DFT results

otherwise bare InP(110), reaction C2H5* + H* → C2H6(g) (recombinative desorption) at two top atoms that face each other across a trough (In-C2H5 and P-H), 1.47 nm² supercell by r2SCAN+rVV10 -> zero-point vibrational energy correction to the barrier height -0.07 eV, zero-point correction to ΔE_rxn, to the separated products 0.06 eV
non-crystalline In–Ga–Zn oxide with [In]:[Ga]:[Zn] = 1:2:1, O atom (bonded to 1 In, 1 Ga and 1 Zn; 3.37 Å from the defect) at interstitial H (charge -1; as a hydroxyl; nearest metals Ga at 2.2 Å, Zn at 2.4 Å, Zn at 2.5 Å, Ga at 2.5 Å and Zn at 2.6 Å) by HSE06 on r2SCAN geometries (remark: such values missed their lab check; a learned potential made the glass; metals trap two of the electrons, and in HSE06 such forms are almost never as stable as charge +1; includes a lasting rearrangement of the glass) -> C_Q(¹⁷O) 5.62 MHz
a single O adatom on Ta(100) by transition-state theory on RPBE with r2SCAN+rVV10's prefactor (remark: the same calculation in r2SCAN+rVV10 missed its lab check on barriers) -> per-path rate constant for hopping in the lowest-barrier direction at 25 °C 6e+07 s⁻¹, per-path rate constant for hopping in the lowest-barrier direction at 100 °C 5.4e+08 s⁻¹, per-path rate constant for hopping in the lowest-barrier direction at 250 °C 6.5e+09 s⁻¹, per-path rate constant for hopping in the lowest-barrier direction at 400 °C 2.5e+10 s⁻¹
theta-Al2O3 (space group No. 12), H_i-F_O associate, charge -1, spin 1/2, on the O site with 3 Al at a mean 1.83 Å, about C1 symmetry, nucleus: Al with 3 O at 1.76 to 1.80 Å and 1 F at 1.93 Å, with the most spin by r2SCAN on HSE06 geometries (remark: this charge is never the stable one; the isotropic part lacks core polarization) -> ²⁷Al Fermi contact coupling A_iso 651 MHz, ²⁷Al anisotropic hyperfine constant b (A∥ = a + 2b) 28.5 MHz
monoclinic HfO2 (space group No. 14), V_O-Nb_Hf associate, charge -1, spin 1, on the O site with 4 Hf at a mean 2.20 Å, about C1 symmetry, nucleus: Hf with 6 O at 2.07 to 2.20 Å, 3.27 Å from the atom with the most spin by PBEsol on HSE06 geometries -> net unpaired spin inside the atomic Voronoi polyhedron 0.066 electrons
non-crystalline Ga-Zn oxide of metal composition Ga:Zn = 2:1, Zn atom (bonded to 4 O; 2.65 Å from the defect) at interstitial H (charge -1; as H on metal; nearest metals Ga at 1.7 Å, Ga at 1.8 Å, Zn at 2.7 Å, Zn at 3.0 Å and Ga at 3.1 Å) by HSE06 on r2SCAN geometries (remark: such values missed their lab check; a learned potential made the glass; usually not the lowest form at this charge) -> electric quadrupole interaction constant C_Q(⁶⁷Zn) 23.6 MHz
low quartz (SiO2), Na_i-N_O associate, minimum-energy configuration at every charge state by hybrid DFT (HSE06) (remark: the supercell may bias an open shell's anisotropy; not checked against measurements) -> minimum eigenvalue of the elastic dipole tensor P(q = +1), electron chemical potential at the VBM (positive for a defect that expands the host) 0.5 eV, elastic dipole tensor, middle principal component, q = +1, E_F at VBM, positive if the defect expands the lattice 2.0 eV, largest principal value of the elastic dipole tensor in charge state +1 with the Fermi level at the VBM (positive for lattice expansion) 7.3 eV
clean β-Si3N4(0001) surface, F atom (bonded to Si of the surface) of reacted SiF4 (split into F3Si (on N and Si) and F (on Si)), at a coverage of 0.67/nm² by r2SCAN ΔSCF on r2SCAN+rVV10 geometries (remark: not checked against measurements; the surface is metastable, as it has a lower form; other products may be lower) -> F 1s binding energy shift relative to F bonded to Si in gas-phase SiF4 -2.73 eV, F 1s CLS in the initial-state approximation, relative to F bonded to Si in isolated SiF4 molecules -0.71 eV, final-state term of ΔBE(F 1s) vs. gas-phase SiF4 (reference F bonded to Si) -2.02 eV
[V(C2O4)(H2O)4]⁺(aq), octahedral, triplet, ligand bound by 2 carboxyl O; ligand, in any protonation state: oxalate by ωB97M-V/SMD//B3LYP-D4 with no outer waters -> E_HOMO -10.017 eV, energy of the lowest unoccupied molecular orbital (which may be diffuse) -0.688 eV, continuum solvation energy -528.2 kJ mol⁻¹, μ about the COM 25.71 D
non-crystalline In-Zn oxide of metal composition In:Zn = 1:3, Zn atom (bonded to 4 O; 3.66 Å from the defect) at an O vacancy (charge +2; the missing O was bonded to 1 In and 3 Zn; nearest metals Zn at 2.3 Å, Zn at 2.3 Å, Zn at 2.5 Å, In at 2.5 Å and Zn at 3.1 Å) by LAK on r2SCAN geometries (remark: such values missed their lab check; a learned potential made the glass; includes a lasting rearrangement of the glass) -> electric quadrupole interaction constant C_Q(⁶⁷Zn) 22.5 MHz
non-crystalline SiOₓ of composition x = 1.75 (Si40O70 cell), reaction Si-O + H2 → Si-H + H-O of one molecule with one Si-O bond, attack on Si bonded to 4 O, cleaving one 1.63 Å bond to O that bridges 2 Si at 139°, site chosen for low product energy by transition-state theory on r2SCAN+rVV10 (remark: not checked against measurements; the glass is a bond-switching model; may be several orders of magnitude too high; no tunnelling or back reaction) -> log10 of the first-order rate constant in s⁻¹ at 25 °C for a molecule adjacent to the bond -30.5, decadic logarithm of the rate in s⁻¹, normalised per bond, with the dissolved molecules in equilibrium with 1 bar of gas at 25 °C -33.0
non-crystalline In–Ga–Zn oxide with [In]:[Ga]:[Zn] = 5:1:6, O atom (bonded to 1 In and 3 Zn; 3.92 Å from the defect) at an O vacancy holding two H (charge +2; as one H on metal and a hydroxyl; the missing O was bonded to 4 Zn; nearest metals Zn at 1.9 Å, Zn at 1.9 Å, Zn at 2.0 Å, Zn at 2.0 Å and Ga at 3.6 Å) by DFT (r2SCAN) (remark: not checked against measurements; a learned potential made the glass; without the cell's charged background, about 0.2 eV higher per unit of positive charge; with the core hole its sign may differ) -> O 1s XPS binding energy shift (initial-state approximation) referenced to the mean of all O sites in the defect-free film 0.13 eV, initial-state oxygen 1s core-electron binding energy minus that of the same atom without the defect 0.08 eV